Ti$_2$PdGe$_2$ (P4/mbm, #127) was studied in WC, where its density of states within about 0.4 eV of the Fermi level equals 0.698 states/eV per atom.

Bi substituting for Cu in L12 PdCu3 (Pm-3m) (1 in 24) was studied in PBEsol, where its substitution energy equals 0.43 eV.

Within r²SCAN, a Rh$_{\mathrm{Nb}}$[0] center in NbRh$_2$Pt (P4/mmm, #123) (cell size N$_{atoms}$ = 32) is found to have a density of states within about 0.4 eV of the Fermi level of 0.794 states/eV per atom.

Within r²SCAN, Zr$_3$Co$_3$Zn$_2$Hg (Amm2, #38) (remark: doubtful) is found to have a bulk modulus of 130 GPa.

Within MS-PBEl, an Au$_{\mathrm{Pt}}$ center (site 1 of 2) in Ti$_6$Pt$_7$Al$_{16}$ (Fm$\bar{3}$m, #225) (1 of 7 replaced) is found to have a density of states within about 0.4 eV of the Fermi level of 0.320 states/eV per atom.

The (110) surface of RhNiCu4 (P4/mmm) (5.4 Å film) was studied in mBEEF (remark: doubtful: it includes the strain energy of another functional's geometry), where its surface energy equals 1.67 J/m2.

Within r²SCAN, a V$_{\mathrm{Al}}$[0] center (site 4 of 5) in Sr$_2$GaAl$_7$ (P$\bar{4}$m2, #115) (cell size N$_{atoms}$ = 40) is found to have a density of states within about 0.4 eV of the Fermi level of 0.273 states/eV per atom.

An Au$_{\mathrm{Ni}}$ center (3-fold site) in Ti$_4$NbNi$_3$Ge$_4$ (Pm, #6) (1 of 6 replaced) was studied in WC, where its density of states within about 0.4 eV of the Fermi level equals 0.699 states/eV per atom.

The (11$\bar{2}$0) facet of La$_5$NS$_4$ (R$\bar{3}$m, #166) (t$_{film}$ = 6.0 Å) was studied in HSE06, where its work function equals 2.16 eV.

Within HSE06, the (111) facet of Ti$_6$Sn$_2$O (Fm$\bar{3}$m, #225) (t$_{film}$ = 19.1 Å) (remark: doubtful: it includes the strain energy of another functional's geometry) is found to have a surface energy of 1.64 J/m2.

Within PET-OMat-S (machine-learned potential), the (010) facet of ZnWO$_4$ (P2$_1$/c, #14) (t$_{film}$ = 9.3 Å) is found to have a surface energy of 0.32 J/m2.

The (001) facet of TiVSi$_4$ (C2/m, #12) (t$_{film}$ = 14.2 Å) was studied in GAM (remark: doubtful: it includes the strain energy of another functional's geometry), where its surface energy equals 2.10 J/m2.